formula  space group  system  method  remark  result
monoclinic HfO2  P21/c  In on Hf's site next to Zr on Hf's site, charge +1, spin 1, about C1 symmetry, nucleus: Zr with 7 O at 2.04 to 2.22 Å, part of the defect, 2.15 Å from the atom with the most spin  DD-PBE0 on HSE06 geometries  -  net spin within the atom's Voronoi cell -0.017 electrons
gas-phase ligand exchange Pt(CH3)3Cp + AlCl3 → Pt(CH3)2CpCl + Al(CH3)Cl2  -  -  transition-state theory with Eckart tunneling on ωB97M-V//ωB97X-D3(BJ)  not checked against measurements; a lower saddle may exist  log10 of the per-collision reaction probability at 100 °C in the high-pressure limit -16.4; log10 of the per-collision reaction probability at 200 °C in the high-pressure limit -14.3; log10 of the per-collision reaction probability at 300 °C in the high-pressure limit -12.9; log10 of the per-collision reaction probability at 400 °C in the high-pressure limit -11.9
amorphous InGaZnO4  -  reaction In-O + NH3 → In-NH2 + H-O of one molecule with one In-O bond, at one 2.14 Å bond picked as typical, with the attacked In bonded to 6 O, and the leaving O to 1 Ga and 2 In at angles of 120° and 131° to the bond, in the product  r²SCAN+rVV10  a learned potential made the glass; other bonds change too  QTAIM charge of the attacked In center 1.88 e; net Bader charge on the departing O -1.32 e; partial charge (Bader) on the molecule's N -1.31 e; transferred-H Bader charge 0.61 e
charge-compensated Nd-doped HfO2, space group Pbcn (No. 60), 6.25% cation-site doping, 1.56% of O sites vacant  -  epitaxially strained to the (111) plane of the polar phase at +2% biaxial strain, in its own lowest-energy orientation, single Hf30Nd2O63 SQS  DFT (r2SCAN)  not checked against measurements  total energy relative to the ferroelectric orthorhombic (Pca2_1) film 25.0 meV per formula unit